| crystal | symmetry | theory | remark | magnetic moment [μB per atom] |
|---|---|---|---|---|
| S1 Si1 Ti1 | P4/nmm, tetragonal | GGA-PBEsol | - | 0.00 |
| Zn4Fe2Al3Ta3N12 | Pc | r²SCAN | - | 0.00 |
| Al1 Ga1 Ir1 Li1 | F-43m, cubic | r²SCAN | - | 0.00 |
| Er2Ti2O7 (erbium dititanate) | Fd-3m, cubic | HSE | 4f moments left out | 0.00 |
| C3 Ta1 W3 | Pm-3m, cubic | r²SCAN | - | 0.00 |
| MgIr2S4 | Fd-3m | r²SCAN | - | 0.00 |
| Cu3 Ge1 S4 | I-42m, tetragonal | r²SCAN | - | 0.00 |
| Mg1 Ni1 O2 | P4/mmm, tetragonal | HSE | - | 0.00 |
| BaZr4Tc3As | P4/nmm | r²SCAN | - | 0.00 |
| As4 Ba1 Ca1 Cu3 Fe1 | Cmmm, orthorhombic | r²SCAN | - | 0.00 |
| Ca2 O10 Pb1 Si2 Sn1 | P2_1/c, monoclinic | r²SCAN | - | 0.00 |
| V3Pd25In4 | Fm-3m | r²SCAN | the magnetic order is undecided | 0.19 |
| CaSc7In8Te16 | C2/m | r2SCAN+rVV10 | - | 0.00 |
| ordered Hf0.5Ti0.5O2 | P2_12_12, orthorhombic | r²SCAN | - | 0.00 |
| O48 Ru1 Ti16 Zn15 | R3, rhombohedral | r2SCANh | - | 0.00 |
| Ag1 Bi6 Cl5 S19 Zr6 | P2_1/m, monoclinic | r2SCAN+rVV10 | - | 0.00 |
| Li2 Mg5 N4 | I-42m, tetragonal | r²SCAN | - | 0.00 |
| HgTiO3 (mercury titanate) | R-3, rhombohedral | r2SCAN+U+rVV10 | - | 0.00 |
| Ba8 Hf8 O25 | Pmmm, orthorhombic | r²SCAN | - | 0.00 |
| Mg2Zn3TeS4 | P21 | r²SCAN | - | 0.00 |
| Ge1 Os1 Re3 V3 | R-3m, rhombohedral | r²SCAN | - | 0.00 |
| Ga6 In1 O28 Si8 Tc1 | P1, triclinic | r²SCAN | the magnetic order is undecided | 0.05 |
| Hf3GaB3Sb2 | P321 | GGA-PBEsol | - | 0.00 |
| RuIr3Zn12 | P-6m2 | r²SCAN | - | 0.00 |
| HfCo5 | F-43m | r²SCAN | - | 1.29 |
| pseudowollastonite-type BaGeO3 | C2/c | r²SCAN | - | 0.00 |
| Mn6Fe4Ge3Si3 | P-62m | r²SCAN | - | 1.72 |
| Y11ThTa3TcO28 | P1 | r²SCAN | - | 0.00 |
| Zr2GeSiSe2 | Immm | r²SCAN | - | 0.00 |
| Au2 O6 Zn3 | Cccm, orthorhombic | r²SCAN | - | 0.00 |
| B12 Ba11 Ca6 Mg1 N24 | Cm, monoclinic | r2SCAN+rVV10 | - | 0.00 |
| B4 Cu2 O7 | I4_1cd, tetragonal | r2SCAN+U | - | 0.00 |